Calculated properties

LaAs2P [Pm, no. 6] | r2SCAN (remark: metallic, and in good metals electrons carry most of the heat) | bulk over shear modulus: 1.59 | longitudinal sound speed: 4.66 km/s | transverse sound speed: 2.73 km/s | mean sound speed: 3.02 km/s | Debye temperature: 313 K | minimum lattice thermal conductivity: 0.68 W/(m K)
V6CrFe [Cmmm, no. 65] | r2SCAN (remark: metallic, and in good metals electrons carry most of the heat) | bulk over shear modulus: 2.27 | longitudinal sound speed: 6.19 km/s | transverse sound speed: 3.26 km/s | mean sound speed: 3.65 km/s | Debye temperature: 465 K | minimum lattice thermal conductivity: 1.3 W/(m K)
ordered HgSe0.8S0.2 [R3m, no. 160] | r2SCAN+rVV10 | bulk over shear modulus: 4.38 | longitudinal sound speed: 3.00 km/s | transverse sound speed: 1.25 km/s | mean sound speed: 1.42 km/s | Debye temperature: 139 K | minimum lattice thermal conductivity: 0.33 W/(m K)
MoSi [Pnma, no. 62] | r2SCAN (remark: metallic, and in good metals electrons carry most of the heat) | bulk over shear modulus: 1.69 | longitudinal sound speed: 7.49 km/s | transverse sound speed: 4.31 km/s | mean sound speed: 4.79 km/s | Debye temperature: 591 K | minimum lattice thermal conductivity: 1.5 W/(m K)